DFT results

* near-interface H interstitial in GeO2/Ge(110), 1.3 Å into the amorphous GeO2 from interface 2, bonded to 1 O at charge +1, bonded to 1 O at charge -1, Fermi level at the VBM of Ge, against H2 molecules: HSE (remark: one site in one model; the H stays a proton, with its electrons on the stack's own atoms; its depth differs with its charge; not checked against measurements) formation energy (q = -1) 1.34 eV
* a Ga vacancy near the interface of Al2SiO5 on GaN(0001), 4.1 Å into the GaN from interface 2, the N face, (000-1), of GaN against Al2SiO5, at a site bonded to 4 N, Fermi level at the VBM of GaN, against α-Ga: HSE (remark: one site in one model; includes a wider rearrangement of the stack; an unsure charge correction; a hybrid's energy for a metal is a doubtful reference; not checked against measurements) formation energy (q = +4) 3.94 eV
* Al(CH3)2 adsorbed on the Al-terminated (001) face of θ-CuAl2 after iodine preadsorption to 6.8 atoms per nm², A = 1.46 nm²: r2SCAN+rVV10//rev-vdW-DF2 (remark: the same calculation in rev-vdW-DF2 missed its lab check on clean surfaces) formation energy relative to Al(s), CH4(g) and H2(g) 0.43 eV
* cyclo-C(CHO)CHCHCHCH adsorbed on Ir(100): optB88-vdW//rev-vdW-DF2 (remark: the same calculation in rev-vdW-DF2 missed its lab check) formation energy w.r.t. H2O(g) + CH4(g) + H2(g) 4.73 eV
* an O vacancy near the interface of amorphous SiO2 on β-Ga2O3(-201), 3.1 Å into the amorphous SiO2 from interface 2, at a site bonded to 2 Si, Fermi level at the VBM of β-Ga2O3, against O2 molecules: HISS (remark: one site in one model; not converged with the cell's size; not checked against measurements) formation energy (q = +1) 3.47 eV
* interstitial H near the interface of SiO2 on Si0.5Ge0.5(001) strained to Si, 5.4 Å into the amorphous SiO2 from interface 1, bonded to 1 O at charge +1, bonded to 1 Si at charge -1, Fermi level at the VBM of Si0.5Ge0.5, against H2 molecules: HSE (remark: one site in one model; not checked against measurements) formation energy (q = 0) 2.29 eV
* interstitial In near the a-HfO2/a-InGaZn4O7 interface, 1.6 Å into the amorphous InGaZn4O7 from interface 1, bonded to 5 O at charge +3, Fermi level at the VBM of amorphous InGaZn4O7, against tetragonal In: r²SCAN (remark: one site in one model; includes a wider rearrangement of the stack; not converged with the cell's size; not checked against measurements) formation energy (q = +3) -4.59 eV
* Si vacancy near the SiO2 interface with fully relaxed (001)-oriented Si0.75Ge0.25, depth 7.9 Å in Si0.75Ge0.25 from interface 1, site bonded to 1 Ge and 3 Si, E_F at VBM of Si0.75Ge0.25, relative to Si: HSE (remark: one site in one model; not checked against measurements) formation energy (q = +2) 4.27 eV, formation energy (q = +1) 3.97 eV, formation energy (q = 0) 3.93 eV, formation energy (q = -2) 5.07 eV
* interstitial O defect in the near-interface region of an amorphous HfO2/monolayer WS2 stack, 3.7 Å into the amorphous HfO2 from interface 2, bonded to 2 Hf at charge 0, bonded to 4 Hf at charge -2, Fermi level at the VBM of monolayer WS2, against O2 molecules: HSE06+D3(BJ) (remark: one site in one model; includes a wider rearrangement of the stack; its depth differs with its charge; not checked against measurements) formation energy (q = -2) 2.22 eV
* N on O's site near the interface of Al2O3 on GaN(0001), 1.1 Å into the amorphous Al2O3 from interface 1, the Ga face, (0001), of GaN against Al2O3, at a site bonded to 2 Al + 1 Ga, Fermi level at the VBM of GaN, against N2 molecules and O2 molecules: HSE (remark: one site in one model; not checked against measurements) formation energy (q = 0) 4.62 eV, formation energy (q = -1) 6.25 eV
* interstitial Ga near the a-Al2O3/a-InGaZn4O7 interface, 0.2 Å into the amorphous Al2O3 from interface 1, bonded to 4 O at charge +3, bonded to 3 O + 2 Zn at charge +1, Fermi level at the VBM of amorphous InGaZn4O7, against α-Ga: r²SCAN (remark: one site in one model; includes a wider rearrangement of the stack; the defect moves or rebonds away from this site; not converged with the cell's size; its depth differs with its charge; not checked against measurements) formation energy (q = +3) -4.13 eV
* CHOH adsorbed on Rh(211) already carrying 9.4 CO adsorbates per square nanometre, A = 1.07 nm²: RPBE//rev-vdW-DF2 (remark: the same calculation in rev-vdW-DF2 missed its lab check on clean surfaces) formation energy w.r.t. CH4(g) + H2O(g) + H2(g) 2.37 eV
* O vacancy near the amorphous ZrO2/amorphous SiO2 interface, 2.0 Å inside amorphous ZrO2 from interface 2, site with 3 bonds to Zr, E_F set at E_V of amorphous ZrO2, exchange with O2 molecules: HSE (remark: one site in one model; a lower structure may be missing; not checked against measurements) formation energy (q = +2) -3.81 eV
* As-vacancy defect close to the Al2O3-on-InAs(001) interface (InAs termination: In), 2.0 Å into the InAs from interface 1, the upper cation-terminated (001) face of InAs against Al2O3, at a site bonded to 4 In, Fermi level at the VBM of InAs, against grey As: HISS (remark: one site in one model; a nearby site is lower; a lower state of another sort isn't counted; includes a wider rearrangement of the stack; the defect moves or rebonds away from this site; not converged with the cell's size; not checked against measurements) formation energy (q = +1) 1.01 eV
* Zn on Hf's site near the interface of amorphous HfO2 on amorphous In3GaZn2O8, 0.1 Å into the amorphous In3GaZn2O8 from interface 1, at a site bonded to 6 O, Fermi level at the VBM of amorphous In3GaZn2O8, against hcp Zn and hcp Hf: r²SCAN (remark: one site in one model; not checked against measurements) formation energy (q = 0) 8.52 eV, formation energy (q = -1) 9.18 eV, formation energy (q = -2) 9.49 eV
* near-interface H interstitial in Al2O3/Si(001), 6.3 Å into the amorphous Al2O3 from interface 1, the upper (001) face of Si against Al2O3, bonded to 1 O at charge +1, bonded to 2 Al at charge -1, Fermi level at the VBM of Si, against H2 molecules: HISS (remark: one site in one model; its depth differs with its charge; not checked against measurements) formation energy (q = -1) 1.78 eV